DFT results

m-HfO2, Cu_Hf by r²SCAN with HSE06 band edges (remark: this method missed its lab check on levels) => zero phonon line (electron capture at charge -1) 3.78 eV, relaxation energy (electron capture at charge -1) 0.98 eV, mean phonon energy (electron capture at charge -1) 51 meV, classical barrier to nonradiative capture (electron capture at charge -1) 1.99 eV, emission width at 300 K (electron capture at charge -1) 0.60 eV
gallium nitride GaN, Ni_Ga by r²SCAN with HSE06 band edges (remark: this method missed its lab check on levels) => zero phonon line (hole capture at charge -1) 2.12 eV, relaxation energy (hole capture at charge -1) 0.39 eV, mean phonon energy (hole capture at charge -1) 68 meV, lower bound on the Huang Rhys factor (hole capture at charge -1) 5.8, classical barrier to nonradiative capture (hole capture at charge -1) 1.88 eV, emission width at 300 K (hole capture at charge -1) 0.42 eV
hafnium zirconium oxide HfZrO4 (P-1, No. 2), P_i, atomically ordered alloy by r²SCAN with HSE06 band edges (remark: a lower state may be missing) => zero phonon line (hole capture at charge -3) 3.95 eV, relaxation energy (hole capture at charge -3) 1.07 eV, mean phonon energy (hole capture at charge -3) 49 meV, lower bound on the Huang Rhys factor (hole capture at charge -3) 22.0, classical barrier to nonradiative capture (hole capture at charge -3) 1.93 eV, emission width at 300 K (hole capture at charge -3) 0.63 eV
GeAsSe (Pnna, No. 52), C_i by HSE06 hybrid DFT (remark: a lower state may be missing; this method missed its lab check on levels) => zero phonon line (electron capture at charge +1) 1.35 eV, relaxation energy (electron capture at charge +1) 0.19 eV, mean phonon energy (electron capture at charge +1) 28 meV, classical barrier to nonradiative capture (electron capture at charge +1) 1.81 eV, emission peak if radiative (electron capture at charge +1) 1.17 eV, emission width at 300 K (electron capture at charge +1) 0.24 eV
rutile SnO2 (P42/mnm, No. 136), Ni_i by r²SCAN with HSE06 band edges (remark: a lower state may be missing; an unsure finite-size correction) => zero phonon line (electron capture at charge +3) 2.03 eV, relaxation energy (electron capture at charge +3) 0.92 eV, mean phonon energy (electron capture at charge +3) 69 meV, lower bound on the Huang Rhys factor (electron capture at charge +3) 13.4, classical barrier to nonradiative capture (electron capture at charge +3) 0.33 eV, emission width at 300 K (electron capture at charge +3) 0.64 eV
ferroelectric SrBi2Ta2O9, Ga_Bi by r²SCAN with HSE06 band edges (remark: a lower state may be missing) => zero phonon line (hole capture at charge -2) 3.27 eV, relaxation energy (hole capture at charge -2) 1.72 eV, mean phonon energy (hole capture at charge -2) 38 meV, lower bound on the Huang Rhys factor (hole capture at charge -2) 45.3, classical barrier to nonradiative capture (hole capture at charge -2) 0.35 eV, emission width at 300 K (hole capture at charge -2) 0.76 eV
indium aluminum nitride InAl7N8 (Cm, No. 8), Ag_In, atomically ordered alloy by r²SCAN with HSE06 band edges + a polaron self-interaction correction => zero phonon line (electron capture at charge -1) 1.72 eV, relaxation energy (electron capture at charge -1) 0.52 eV, mean phonon energy (electron capture at charge -1) 82 meV, lower bound on the Huang Rhys factor (electron capture at charge -1) 6.3, classical barrier to nonradiative capture (electron capture at charge -1) 0.69 eV, emission width at 300 K (electron capture at charge -1) 0.51 eV
2H-WSe2, Ni_i by HSE06 hybrid DFT (remark: a lower state may be missing; this method missed its lab check on levels) => zero phonon line (electron capture at charge +1) 0.99 eV, relaxation energy (electron capture at charge +1) 0.16 eV, mean phonon energy (electron capture at charge +1) 25 meV, lower bound on the Huang Rhys factor (electron capture at charge +1) 6.5, classical barrier to nonradiative capture (electron capture at charge +1) 1.03 eV, emission peak if radiative (electron capture at charge +1) 0.82 eV
yttrium aluminum garnet (Y3Al5O12), Ru_Y by r²SCAN with HSE06 band edges => zero phonon line (electron capture at charge +1) 3.72 eV, relaxation energy (electron capture at charge +1) 1.24 eV, mean phonon energy (electron capture at charge +1) 63 meV, lower bound on the Huang Rhys factor (electron capture at charge +1) 19.7, classical barrier to nonradiative capture (electron capture at charge +1) 1.24 eV, emission width at 300 K (electron capture at charge +1) 0.72 eV
baddeleyite (ZrO2), Zn_i by r²SCAN with HSE06 band edges (remark: a lower state may be missing) => zero phonon line (hole capture at charge 0) 3.79 eV, relaxation energy (hole capture at charge 0) 0.96 eV, mean phonon energy (hole capture at charge 0) 63 meV, lower bound on the Huang Rhys factor (hole capture at charge 0) 15.3, classical barrier to nonradiative capture (hole capture at charge 0) 2.08 eV, emission width at 300 K (hole capture at charge 0) 0.63 eV
alpha-quartz SiO2, Ir_Si by HSE06 hybrid DFT => zero phonon line (hole capture at charge -1) 4.31 eV, relaxation energy (hole capture at charge -1) 0.98 eV, mean phonon energy (hole capture at charge -1) 103 meV, lower bound on the Huang Rhys factor (hole capture at charge -1) 9.5, classical barrier to nonradiative capture (hole capture at charge -1) 2.84 eV, emission peak if radiative (hole capture at charge -1) 3.33 eV
rutile TiO2, Al_Ti by DD-RSH-CAM (remark: this method missed its lab check on levels) => zero phonon line (electron capture at charge 0) 3.11 eV, relaxation energy (electron capture at charge 0) 1.59 eV, mean phonon energy (electron capture at charge 0) 60 meV, lower bound on the Huang Rhys factor (electron capture at charge 0) 26.5, classical barrier to nonradiative capture (electron capture at charge 0) 0.37 eV, emission peak if radiative (electron capture at charge 0) 1.52 eV